Calculated properties

With rev-vdW-DF2, we obtain for Al(CH3CH(CH2)CH3)3 adsorbed on Al-terminated RuAl(100) precovered with 22.3 Ru per nm² (slab area 1.61 × 10⁻¹⁴ cm² per cell) (remark: a bond is so stretched that an adsorbate may be little more than its pieces; an adsorbed state may be short-lived; it may split as it lands; the search may have missed a lower arrangement of the layer) an adsorbate net charge from Bader charge analysis of 0.58 e, an adsorption-induced work function shift Δφ of -0.88 eV and an ω_max of the adsorbate (harmonic) of 3003 cm⁻¹.
Calculations on polar orthorhombic (Pca21) Hf0.5Zr0.5O2 with La on 12.5% of the cation sites and W on 6.25% of the cation sites (stress-free, one quasi-random Hf13Zr13La4W2O64 cell, uniform polarization reversal with oxygen crossing the cation planes, through Pbcm) with HSE06 on r2SCAN+rVV10 geometries yield a theoretical E_gap (at the transition state) of 3.54 eV.
Calculations on the Si-terminated PtSi(011) slab with Pd substituted at one Si site 3.1 Å below the surface (lattice parameters b < a < c) with RPBE on rescaled rev-vdW-DF2 geometries (remark: the same calculation in rev-vdW-DF2 missed its lab check on pure metals) yield a reaction energy ΔE for host + Pd(s) → Pd-substituted host + Si(s) of 0.93 eV and an E_segr from a like site at 5.1 Å depth to this site (negative if exothermic) of 0.04 eV.
Calculations on an Al/Cu-terminated η2-CuAl(001) slab (axes b < c < a) with adsorbed atomic N (slab area 1.23 × 10⁻¹⁴ cm² per cell) with rev-vdW-DF2 (remark: the surface itself rearranges; at best metastable in rev-vdW-DF2) yield a Φ at 11.4 adsorbates per nm² of 4.27 eV, an average Bader charge per adsorbate at a coverage of 11.4 nm⁻² of -1.93 e, a Φ at 12.2 adsorbates per nm² of 4.52 eV and an average Bader charge per adsorbate at a coverage of 12.2 nm⁻² of -1.88 e.
Calculations on a Mn interstitial in corundum (Al₂O₃) (charge state +3, 2 unpaired electrons, free-carrier scattering neglected, defect concentration 1 × 10²⁰ cm⁻³, T = 300 K, RTA) with r2SCAN + T-matrix and Boltzmann transport (remark: this method missed its lab check on dopants that give free carriers; the defect's scattering is probably a little low; leaves out scattering by the defect's spin or reorientation) yield a phonon frequency f_50 at 50% of the accumulated κph of 3.9 THz and a phonon MFP Λ at κ_cum/κL = 50% of 68 nm.
With DFT-PBEsol, we obtain for the band of the Hf-N stretch of NH bonded to three Hf (mixed with the antisymmetric Hf-O stretch of O bonded to three Hf; skeletal bend at Hf bonded to N and five O; the lower in wavenumber of 2 such; one mode per cell) at the reacting site after the step N-H* + HfCl4 → N-HfCl3* + HCl on aminated monoclinic HfO₂(001) covered with bridging NH₂ (3.8 per nm²) and bridging OH (3.8 per nm²) (computational cell 1.1 nm² in area) (remark: not checked against measurements; the product may have lower forms; less sure, as it couples to atoms that were held) an out-of-plane IR intensity per cell of 12 km/mol.
With r2SCAN ΔSCF on r2SCAN+rVV10 geometries, we obtain for a surface Al atom (bonded to 6 Al, and to Cl of the adsorbate; 0.3 Å above the adsorbate-free surface's top heavy atom) beside the adsorbed product of the step SiCl4 → SiCl3* + Cl* on Al(111) (clean surface) (θ = 0.91 nm⁻²) (remark: its lab check passed, but had no case like this; the product may have lower forms) an EB(Al 2p3/2) (EF = 0, calibrated to one experimental line) of 73.02 eV, a ΔEB(Al 2p3/2) relative to the substrate line of 0.37 eV, an Al 2p3/2 initial-state shift vs. the substrate line of 0.28 eV and a final-state contribution to the Al 2p3/2 core-level shift relative to the substrate peak of 0.09 eV.
Calculations on one HF molecule in a-SiO₂ (at one cell's bottleneck, in a ring of 9 Si and 9 O atoms, centred 2.34 Å from the nearest atom of the undisturbed glass, closest contact H to O 1.68 Å, at the transition state) with r2SCAN+rVV10 (remark: a learned potential made the glass) yield a rigid-host harmonic ω_max of the guest of 3640 cm⁻¹, an ω_harm of the guest (2nd highest mode, fixed host) of 770 cm⁻¹, a 3rd highest guest harmonic frequency in the frozen-host approximation of 550 cm⁻¹, a 4th highest guest harmonic frequency in the frozen-host approximation of 230 cm⁻¹ and a 5th highest guest harmonic frequency in the frozen-host approximation of 130 cm⁻¹.
With HSE06 on r2SCAN geometries, we obtain for a recoiling N atom in Si₂N₂O (sinoite structure, c < b < a, PKA bonded to 3 Si, 200-atom supercell, 0 K, recoil along [0.71 -0.33 1], 32° from the direction to a bonded neighbor, impact parameter 0.9 Å with the Si atom 1.4 Å ahead, single trajectory, PKA energy 29.7 eV) (remark: not checked against measurements) a trajectory maximum of E_pot − E_pot(perfect crystal) of 22.17 eV.
With LAK on r2SCAN geometries, we obtain for an In atom (with a share of the trapped electrons; neighbours O at 2.09, 2.16, 2.33 and 2.50 Å; nearest metal In at 2.88 Å; 5.89 Å from the defect) at interstitial H (charge -1; as a hydroxyl; nearest metals In at 2.4 Å, In at 2.7 Å, In at 2.8 Å, Ga at 2.9 Å and In at 3.4 Å) in amorphous In-Ga-Zn-O (In:Ga:Zn = 10:1:1) (remark: such values missed their lab check, which had only other elements; a learned potential made the glass; the structure isn't a minimum in HSE06; it may ionize in a larger cell; metals trap two of the electrons, and in HSE06 such forms are almost never as stable as charge +1; includes a lasting rearrangement of the glass; the sign means little, as η is near 1) a ¹¹⁵In nuclear quadrupole coupling constant (C_Q) of 329 MHz and an EFG tensor asymmetry of 0.96.
With DFT-r2SCAN, we obtain for tetragonal MoSi₂(110) ∥ TiN(001) coincidence interface with S on an Si site (substitutional at the most loosely packed Si site, 1.06 nm² per solute, 6:12 supercell matching, rotation 1.7°, in-plane strain in TiN of 2.7% and -3.8%) (remark: not checked against measurements; an idealized interface, with no sites tried inside the TiN) an impurity segregation energy with respect to a substitutional lattice site in bulk MoSi₂ (negative if bound) of -1.32 eV.
With PBEsol ΔSCF on r2SCAN+rVV10 geometries, we obtain for a surface In atom (bonded to 2 P, and to O of the adsorbate; 0.6 Å below the adsorbate-free surface's top heavy atom) beside reacted RuO4 (split into O3Ru (on In and P) and O (on In and P)) on bare, unpassivated (110) InP (θ = 0.68 nm⁻²) (remark: its lab check passed, but had no case like this; other products may be lower) a ΔEB(In 3d5/2) relative to the substrate line of 0.76 eV.